{"compound": "a 6-atom Bi cluster on bare InP(110)", "system": "lowest form found, unreacted with the surface", "method": "HSE06+D3(BJ)//r2SCAN+rVV10", "remark": "the same calculation in r2SCAN+rVV10 missed its lab check", "cluster binding energy per atom vs. separated adatoms on the surface (positive = bound) [eV]": 0.83, "binding energy per atom relative to free atoms (positive = bound) [eV]": 2.90, "energy to split into supported clusters of 4 and 2 atoms [eV]": 1.16}